Calculated properties

| crystal | symmetry | method | remark | volume [Å³ per atom] |
|---|---|---|---|---|
| AuCuBaF6 | C2 | r2SCAN | - | 15.9 |
| NbVCl6 | I4/mmm | r2SCAN | not the ground state | 28.8 |